Computed values

## hydroxylated hexagonal La2O3(0001), with 10.0 OH per nm², Zr atom (in C6H16N2Zr; bonded to 2 N, and to 3 O of the surface) of the adsorbed product of the step O-H* + O-Zr(NEtMe)3* → (O)2Zr(NEtMe)2* + HNEtMe (earlier: Zr(NEtMe)4 binds at O-H and loses NEtMe as HNEtMe), coverage 0.83 per nm²
r2SCAN+rVV10 results
remark: one of several forms of this termination; the surface is metastable, as it has a lower form; the product may have lower forms
distance from Zr to its nearest bonded N neighbour: 2.12 angstrom
longest Zr–N bond: 2.21 angstrom
shortest Zr–O_surf bond distance: 1.94 angstrom
maximum bond length r_max(Zr–O_surf): 2.26 angstrom
height h above the top non-H atom of the adsorbate-free slab: 1.0 angstrom